Q: What does r²SCAN+rVV10 give for the reaction Zn-O + H2 → Zn-H + H-O of one molecule with one Zn-O bond in amorphous InGaZnO4 (at one 2.05 Å bond picked for a low transition state, with the attacked Zn bonded to 4 O, and the leaving O to 2 Ga and 2 Zn at angles of 99°, 113° and 126° to the bond, at the transition state) (remark: a learned potential made the glass; other bonds change too; reducing the cations instead may be far more favourable)?
A: The Bader charge of the attacked Zn is 1.25 e, the Bader charge of the leaving O is -1.25 e, the Bader charge of the molecule's attacking H is -0.31 e and the Bader charge of the transferred H is 0.34 e.

Q: What does r²SCAN+rVV10 give for the reaction Zn-O + HF → Zn-F + H-O of one molecule with one Zn-O bond in non-crystalline ZnSnO3 (at a 1.99 Å Zn–O bond taken as representative, attacked Zn coordinated to 4 O, leaving O to 4 Zn at angles of 90°, 109° and 113° to the bond, FS) (remark: a learned potential made the glass; other bonds change too; the molecule falls apart with no barrier)?
A: The Bader charge of the attacked Zn is 1.33 e, the Bader charge of the leaving O is -1.27 e, the Bader charge of the molecule's F is -0.79 e and the Bader charge of the transferred H is 0.61 e.